First-principles data

When Sr incorporated on the Sn sublattice in romarchite (SnO) is calculated with HSE, the minimum Sr–O interatomic distance in charge state 0 is 2.41 Å and the Δr(Sr) from the lattice site, q = 0 is 0.11 Å. When Sr incorporated on the Zr sublattice in tetragonal ZrO2 is calculated with DD-RSH-CAM, the minimum Sr–O interatomic distance in charge state 0 is 2.35 Å, the Δr(Sr) from the lattice site, q = 0 is 0.07 Å, the minimum Sr–O interatomic distance in charge state -2 is 2.37 Å and the Δr(Sr) from the lattice site, q = -2 is 0.00 Å.